Simulation summary

We ran harmonic transition-state theory on r²SCAN+rVV10//rev-vdW-DF2 on the reaction Rh(CH2CHCHCH2)(Cp)* → Rh(Cp)* + CH2CHCHCH2* on Rh(111) precovered with 12.7 H per nm² (1.57 nm² cell) (remark: the same calculation in rev-vdW-DF2 missed its lab check on clean surfaces' barriers; an adsorbate's ring lies on the surface, and has nearly left its metal; an adsorbed state may be short-lived; no saddle was found on the path; the slab's lower magnetic state isn't used; may be too fast, as any rise to the separated fragments isn't counted) and found that its log10 of the forward rate coefficient in s⁻¹ at 200 °C is -2.7, its log10 of the forward rate coefficient in s⁻¹ at 300 °C is 0.7 and its log10 of the forward rate coefficient in s⁻¹ at 400 °C is 3.1. We ran harmonic transition-state theory on RPBE//rev-vdW-DF2 on the reaction Ru(C2H5)Cp(CO)2* + H* → Ru(C2H5)(CO)2* + CpH* on Ru(10-15) precovered with 11.8 H per nm² (surface cell area 1.69 nm²) (remark: only an estimate, as no saddle converged; may be too fast, as any rise to the separated fragments isn't counted) and found that its log10 of the forward rate constant in s⁻¹ at 200 °C, per site at unit coverages is -8.7, its log10 of the forward rate constant in s⁻¹ at 300 °C, per site at unit coverages is -4.6 and its log10 of the forward rate constant in s⁻¹ at 400 °C, per site at unit coverages is -1.7. When the reaction Al(Me-amd)Cl2* → Al(Me-amd)Cl* + Cl* on Al/Cu-terminated θ-CuAl2(101) (Me-amd: N,N'-dimethylacetamidinate) is calculated with harmonic transition-state theory on RPBE//rev-vdW-DF2 (remark: an earlier saddle may be higher; no saddle was found on the path), the log10 of the forward rate coefficient in s⁻¹ at 200 °C is 13.0, the log10 of the forward rate coefficient in s⁻¹ at 300 °C is 13.1, the log10 of the forward rate coefficient in s⁻¹ at 400 °C is 13.1, the log10 of the reverse rate coefficient in s⁻¹ per surface site at 300 °C, for unit coverages of the reacting species is 12.2 and the log10 of the reaction probability per incident gas molecule at 300 °C is -6.0. When loss of one F atom from adsorbed Al(CH3)F to the surface, forming Al(CH3)* and F*, on Al-terminated NiAl(100) is calculated with harmonic transition-state theory on r²SCAN+rVV10//rev-vdW-DF2 (remark: the same calculation in rev-vdW-DF2 missed its lab check on barriers), the log10 of the forward rate coefficient in s⁻¹ at 200 °C is 7.6, the log10 of the forward rate coefficient in s⁻¹ at 300 °C is 8.5, the log10 of the forward rate coefficient in s⁻¹ at 400 °C is 9.2 and the log10 of the reverse rate coefficient in s⁻¹ per surface site at 300 °C, for unit coverages of the reacting species is 4.9. We ran harmonic transition-state theory on rev-vdW-DF2 on the surface reaction Mo(NH3)(CO)4(ads) → Mo(CO)4(ads) + NH3(ads) on Mo/N-terminated β-Mo2N(001) (remark: this method missed its lab check on barriers; only an estimate, as no saddle converged) and found that its log10 of the forward rate coefficient in s⁻¹ at 200 °C is 6.6, its log10 of the forward rate coefficient in s⁻¹ at 300 °C is 7.7 and its log10 of the forward rate coefficient in s⁻¹ at 400 °C is 8.5. When the reaction Ir(CH2CHCHCH2)(Cp)* → Ir(CH2CHCCH2)(Cp)* + H* on Ir(111) precovered with 5.6 CO per nm² (surface cell area 1.61 nm²) is calculated with harmonic transition-state theory on rev-vdW-DF2 (remark: this method missed its lab check on clean surfaces' barriers; the barrier may be too low, as DFT didn't follow the whole path; the saddle is mainly another motion than the bond's breaking; may be too fast, as any rise to the separated fragments isn't counted), the log10 of the forward rate coefficient in s⁻¹ at 200 °C is 10.5, the log10 of the forward rate coefficient in s⁻¹ at 300 °C is 10.9 and the log10 of the forward rate coefficient in s⁻¹ at 400 °C is 11.2. When the dissociation of adsorbed CO into C and O adatoms on Mo(110) with 8.9 preadsorbed Cl atoms per nm² (surface cell area 1.12 nm²) is calculated with harmonic transition-state theory on RPBE//rev-vdW-DF2 (remark: the barrier may be too high, as the path starts above the reactants' lowest state), the log10 of the forward rate coefficient in s⁻¹ at 200 °C is -4.2, the log10 of the forward rate coefficient in s⁻¹ at 300 °C is -1.4 and the log10 of the forward rate coefficient in s⁻¹ at 400 °C is 0.7. When the reaction Cu(iPr-amd)* → Cu(CH3CH(CH3)NC(CH2)NCH(CH3)CH3)* + H* on Al/Cu-terminated η2-CuAl(001) (axes b < c < a) (iPr-amd: N,N'-diisopropylacetamidinate) is calculated with harmonic transition-state theory on r²SCAN+rVV10//rev-vdW-DF2 (remark: the same calculation in rev-vdW-DF2 missed its lab check on barriers), the log10 of the forward rate coefficient in s⁻¹ at 200 °C is 1.6, the log10 of the forward rate coefficient in s⁻¹ at 300 °C is 3.6, the log10 of the forward rate coefficient in s⁻¹ at 400 °C is 5.0, the log10 of the reverse rate coefficient in s⁻¹ per surface site at 300 °C, for unit coverages of the reacting species is 5.4 and the log10 of the reaction probability per incident gas molecule at 300 °C is 0.0. We ran harmonic transition-state theory on rev-vdW-DF2 on the reaction Al(C2H5)2(EtCp)* → Al(C2H5)(EtCp)* + C2H5* on Al/Ru-terminated RuAl(110) (remark: this method missed its lab check on barriers; an adsorbate's ring lies on the surface, and has nearly left its metal) and found that its log10 of the forward rate coefficient in s⁻¹ at 200 °C is 12.0, its log10 of the forward rate coefficient in s⁻¹ at 300 °C is 12.3, its log10 of the forward rate coefficient in s⁻¹ at 400 °C is 12.5 and its log10 of the reverse rate coefficient in s⁻¹ per surface site at 300 °C, for unit coverages of the reacting species is 9.4. When the reaction SiH3N(CH3)2* → N(CH3)2* + SiH3* on Mo/Si-terminated tetragonal MoSi2(110) is calculated with harmonic transition-state theory on RPBE//rev-vdW-DF2, the log10 of the forward rate coefficient in s⁻¹ at 200 °C is 4.4, the log10 of the forward rate coefficient in s⁻¹ at 300 °C is 5.8, the log10 of the forward rate coefficient in s⁻¹ at 400 °C is 6.8, the log10 of the reverse rate coefficient in s⁻¹ per surface site at 300 °C, for unit coverages of the reacting species is 5.1 and the log10 of the reaction probability per incident gas molecule at 300 °C is -7.9. When the surface step SiCl2N(C(CH3)(NCH(CH3)2))(CH(CH3)2)* → SiCl2* + iPr-amd* on Ni/Si-terminated NiSi (010) (cell setting b < a < c) (iPr-amd: N,N'-diisopropylacetamidinate) is calculated with harmonic transition-state theory on rev-vdW-DF2 (remark: this method missed its lab check on barriers; the surface itself rearranges), the log10 of the forward rate coefficient in s⁻¹ at 200 °C is 7.3, the log10 of the forward rate coefficient in s⁻¹ at 300 °C is 8.4, the log10 of the forward rate coefficient in s⁻¹ at 400 °C is 9.1 and the log10 of the reverse rate coefficient in s⁻¹ per surface site at 300 °C, for unit coverages of the reacting species is 0.5. We ran harmonic transition-state theory on r²SCAN+rVV10//rev-vdW-DF2 on the adsorbed-state conversion of Hf(NH2)Cl into Hf(HCl)(NH) on (100)-oriented HfN with hafnium/nitrogen surface termination (remark: the same calculation in rev-vdW-DF2 missed its lab check on barriers) and found that its log10 of the forward rate coefficient in s⁻¹ at 200 °C is -24.5, its log10 of the forward rate coefficient in s⁻¹ at 300 °C is -17.6, its log10 of the forward rate coefficient in s⁻¹ at 400 °C is -12.8 and its lg(k_rev/s⁻¹) at 300 °C is 11.4. When the reaction Ti(CH3CH(CH3)O)4* → Ti(CH3CH(CH3)O)3* + CH3CH(CH3)O* on Si-terminated C54-TiSi2(111) precovered with 4.4 I per nm² (1.82 nm² cell) is calculated with harmonic transition-state theory on rev-vdW-DF2 (remark: this method missed its lab check on clean surfaces' barriers; the surface itself rearranges; the layer rearranges into a higher form than its reference, and a lower one may exist; only an estimate, as no saddle converged; may be too fast, as any rise to the separated fragments isn't counted), the log10 of the forward rate coefficient in s⁻¹ at 200 °C is 1.1, the log10 of the forward rate coefficient in s⁻¹ at 300 °C is 2.5 and the log10 of the forward rate coefficient in s⁻¹ at 400 °C is 3.4. We ran harmonic transition-state theory on rev-vdW-DF2 on the reaction Ta((CH3)3CN)(N(CH3)2)3(NH3)* → Ta((CH3)3CN)(HN(CH3)2)(N(CH3)2)2(NH2)* on N-terminated ε-TaN(10-11) (remark: this method missed its lab check on barriers; a pose with a barely broken bond is lower; further bonds break past the saddle) and found that its log10 of the forward rate coefficient in s⁻¹ at 200 °C is 4.8, its log10 of the forward rate coefficient in s⁻¹ at 300 °C is 6.4 and its log10 of the forward rate coefficient in s⁻¹ at 400 °C is 7.6.